{"compound": "trigonal Sn6S5Se", "space_group": "No. 164", "method": "DFT-LDA", "ΔH_f [eV/atom]": -0.47}
{"compound": "monoclinic PtPd2TiSi4", "space_group": "No. 6", "method": "DFT (PBE)", "ΔH_f [eV/atom]": -0.50}
{"compound": "zinc blende Si0.5Sn0.5", "method": "DFT (PBEsol)", "ΔH_f [eV/atom]": 0.14}
{"compound": "cubic cadmium(II) chloride (CdCl2)", "space_group": "No. 225", "observed": "CdCl2 (R-3m): formation enthalpy -389 kJ/mol (298 K)", "method": "PBEsol+D3(BJ)", "remark": "doubtful: it includes the strain energy of another functional's geometry", "ΔH_f [eV/atom]": -0.99}